DFT results

In the lab, undoped Nb2O5 (phase not stated) shows a band gap of 3.4 eV (approximate). PBEsol predicts that a ruthenium-for-niobium substitution (Ru_Nb) in Nb₂O₅ (P-1, triclinic) (substituted fraction x = 1/8) (remark: doubtful: it relaxed to a cell whose proportions differ from the given one's by over 8%) has a computed width of the largest electronic gap close to EF of 0.767 eV and a computed E_LUMO − E_HOMO of 0.000 eV.

HISS predicts that the (010) surface of CdHg2Te3 (Cc) (20.7 Å film) has a computed band gap Eg of 1.18 eV.

LDA predicts that a neutral sulfur vacancy (V_S) (site 1 of 7) in Cd₇HgS₇Se (R3m, rhombohedral) (48-atom host supercell, chemical potentials taken from the elemental phases) (remark: doubtful: it includes the strain energy of another functional's geometry) has a ΔEf of 3.20 eV.

SevenNet-l3i5 (machine-learned potential) gives a neutral gallium vacancy (V_Ga) (8-fold site) in AgGa₆ (P4/mmm, tetragonal) (gallium-rich, 28 atoms/cell) a ΔEf of 0.25 eV.

r2SCAN gives ZrPd₂Ag(110) (P4/mmm, tetragonal) (film 4.8 angstroms in thickness) (remark: doubtful) a work function of 4.18 eV.

PBEsol predicts that a neutral fluorine vacancy (V_F) in NaSrGaF₆ (P312, trigonal) (27-atom host supercell, chemical potentials taken from the elemental phases) has a ΔEf of 5.72 eV.

HSE06 predicts that Au₃SbBi₂ (Cmcm, orthorhombic) (remark: doubtful: it includes the strain energy of another functional's geometry) has a formation energy from the elements of -0.02 eV per atom.

PBEsol predicts that a neutral Se vacancy (site 2 of 2) in Pb8S4Se3Te (P-1) (32-atom cell, from the pure elements) has a ΔEf of 2.23 eV.

HSEsol gives WCoPt (Imm2, orthorhombic) a DOS within ~0.4 eV of EF of 0.497 states/eV per atom.

HSE06 predicts that a germanium-for-gallium substitution (Ge_Ga) in Ga₂S₃ (I4₁md, tetragonal) (substituted fraction x = 1/16) has a substitutional energy of 2.33 eV.

r2SCAN gives the (110) surface of Be2SeTe (I-42d) (11.4 Å film) a surface energy per unit area of 0.48 J m-2.

EAM (force field) predicts that PtPd₂Ag₆(100) (C2/m, monoclinic) (film 12.7 angstroms in thickness) has a surface energy per unit area of 1.32 J m-2.